## La$_{4}$RhIr$_{2}$ in C2/m
DFT (r2SCAN) results
DOS at the Fermi level (SOC included): 0.59 per eV per atom
atomization energy per atom with SOC: 5.50 eV/atom

## TaRh$_{2}$Te$_{6}$ in C2/m
r²SCAN+rVV10 results
DOS at the Fermi level (SOC included): 0.41 per eV per atom